DFT results

compound	symmetry	case	method	remark	result
α-aluminum(III) oxide	R-3c	H_i-Ca_Al pair, charge +1, C1 symmetry, local vibrational mode: the 2nd highest of 3, a bend or wag of H across its bond to O	RPBE at r²SCAN's lattice	-	harmonic wavenumber 1371 cm-1
a free-standing (100) film of 6 cation layers cut from antipolar orthorhombic (Pbca) ZrO2	-	indexed on a 10.1 × 5.3 × 5.1 Å cell, with 2 H2O taken up on each face per 27 Å² cell	r²SCAN+rVV10	the same calculation in HSE06 missed its lab check; sensitive to the arrangement of H; the k-mesh can miss a band edge	ionisation energy (from the bulk band edge, mean of both faces) 7.33 eV